La2Pt4AgP3 (P-4m2)
functional: r²SCAN
NN Pt–P separation: 2.30 angstrom
NN Pt–Ag separation: 2.63 angstrom
NN La–Pt separation: 3.21 angstrom

TlGaI₄ (P2₁/c)
functional: r²SCAN+rVV10
NN Ga–I separation: 2.56 angstrom
NN Tl–I separation: 3.50 angstrom

C₁₅H₁₄N₂OSe (P1̄)
functional: r²SCAN+rVV10
NN C–H separation: 1.08 angstrom
NN C–C separation: 1.35 angstrom
NN C–N separation: 1.36 angstrom
NN C–O separation: 1.36 angstrom
NN C–Se separation: 1.83 angstrom

SrCaMnF₆ (P312)
functional: r²SCAN+U
NN Mn–F separation: 2.14 angstrom
NN Ca–F separation: 2.29 angstrom
NN Sr–F separation: 2.40 angstrom

Ag2AuF6 (P21/c)
functional: r²SCAN
NN Au–F separation: 1.94 angstrom
NN Ag–F separation: 2.17 angstrom

CaAg₆Al₆ (Immm)
functional: r²SCAN
NN Ag–Al separation: 2.68 angstrom
NN Al–Al separation: 2.69 angstrom
NN Ca–Ag separation: 3.06 angstrom

Sc₄Ru₅Ga (P4/mmm)
functional: r²SCAN
NN Ru–Ga separation: 2.63 angstrom
NN Sc–Ru separation: 2.76 angstrom

Cd₂MnTe₃ (P3m1)
functional: r²SCAN+rVV10
NN Mn–Te separation: 2.72 angstrom
NN Cd–Te separation: 2.81 angstrom

Sr5Zn2Bi (I4/mcm)
functional: r²SCAN
NN Zn–Zn separation: 2.59 angstrom
NN Sr–Zn separation: 3.36 angstrom
NN Sr–Bi separation: 3.58 angstrom

Sr4FeIrO8 (Cmmm)
functional: r²SCAN+U
NN Ir–O separation: 1.94 angstrom
NN Fe–O separation: 1.99 angstrom
NN Sr–O separation: 2.43 angstrom

KVTeO₆ (P3̄1c)
functional: r²SCAN
NN V–O separation: 1.88 angstrom
NN Te–O separation: 1.93 angstrom
NN K–O separation: 2.76 angstrom

La₂Mg₆Sn₃ (P6̄2m)
functional: r²SCAN
NN Mg–Sn separation: 2.81 angstrom
NN La–Sn separation: 3.49 angstrom

V₂Co₉Al (P4/mmm)
functional: r²SCAN
NN V–Co separation: 2.45 angstrom
NN Co–Co separation: 2.47 angstrom
NN Co–Al separation: 2.51 angstrom

Sr₃Ni₄Al₂ (C2/m)
functional: r²SCAN
NN Ni–Al separation: 2.39 angstrom
NN Sr–Ni separation: 3.03 angstrom

Hf₂Ta₄Al₃C₃ (C2/c)
functional: r²SCAN
NN Ta–C separation: 2.16 angstrom
NN Hf–C separation: 2.27 angstrom
NN Ta–Al separation: 2.85 angstrom

Ca₃NiSi₂ (Pnma)
functional: r²SCAN
NN Ni–Si separation: 2.32 angstrom
NN Ca–Si separation: 2.92 angstrom
NN Ca–Ni separation: 2.95 angstrom

LaPd₂SnAs (P4/nmm)
functional: r²SCAN
NN Pd–As separation: 2.53 angstrom
NN Pd–Sn separation: 2.65 angstrom
NN La–As separation: 3.28 angstrom

FeIr₄Al₃ (P4/mmm)
functional: r²SCAN
NN Ir–Al separation: 2.59 angstrom
NN Fe–Ir separation: 2.60 angstrom

Pr2Co15Ga2 (R-3m)
functional: r²SCAN
NN Co–Co separation: 2.38 angstrom
NN Co–Ga separation: 2.55 angstrom
NN Pr–Co separation: 2.94 angstrom

Hf₃Mn₂Si₄ (C2/m)
functional: r²SCAN
NN Mn–Si separation: 2.32 angstrom
NN Hf–Si separation: 2.68 angstrom

Sr₈Sb₅Br (I4̄)
functional: r²SCAN+rVV10
NN Sr–Sb separation: 3.26 angstrom
NN Sr–Br separation: 3.36 angstrom

La₁₀Au₃As₈O₁₀ (I4/m)
functional: r²SCAN
NN La–O separation: 2.36 angstrom
NN As–As separation: 2.55 angstrom
NN Au–As separation: 2.59 angstrom

TlAgSbTe₃ (P2₁/m)
functional: r²SCAN+rVV10
NN Ag–Ag separation: 2.80 angstrom
NN Ag–Te separation: 2.83 angstrom
NN Sb–Te separation: 2.96 angstrom
NN Tl–Te separation: 3.42 angstrom

Co₃V(PO₄)₄ (Pm)
functional: r²SCAN+U
NN P–O separation: 1.49 angstrom
NN V–O separation: 1.81 angstrom
NN Co–O separation: 1.83 angstrom

Ba2OsOF6 (Cc)
functional: r²SCAN
NN Os–O separation: 1.85 angstrom
NN Os–F separation: 2.00 angstrom
NN Ba–F separation: 2.61 angstrom

MgAu4Al2 (P63/mmc)
functional: r²SCAN
NN Au–Al separation: 2.56 angstrom
NN Mg–Au separation: 2.61 angstrom

Fr₃LaF₆ (C2/m)
functional: r²SCAN
NN La–F separation: 2.33 angstrom
NN Fr–F separation: 2.99 angstrom

Au2InGaSe4 (I-4)
functional: r²SCAN+rVV10
NN Ga–Se separation: 2.43 angstrom
NN Au–Se separation: 2.59 angstrom
NN In–Se separation: 2.61 angstrom

CaHfCu₄Al₂ (P6̄m2)
functional: r²SCAN
NN Cu–Al separation: 2.49 angstrom
NN Hf–Cu separation: 2.61 angstrom
NN Ca–Cu separation: 2.94 angstrom

Li₃Cu₄CrO₈ (C2/m)
functional: r²SCAN+U
NN Cu–O separation: 1.90 angstrom
NN Cr–O separation: 1.97 angstrom
NN Li–O separation: 2.02 angstrom

Tl₂PaU₂Se₆ (C2/m)
functional: r²SCAN+rVV10
NN Pa–Se separation: 2.88 angstrom
NN U–Se separation: 2.93 angstrom
NN Tl–Se separation: 3.28 angstrom

La₂RhAgZn₄ (Amm2)
functional: r²SCAN
NN Zn–Zn separation: 2.64 angstrom
NN La–Rh separation: 2.67 angstrom
NN Rh–Zn separation: 2.67 angstrom
NN Ag–Zn separation: 2.70 angstrom
NN La–Ag separation: 2.90 angstrom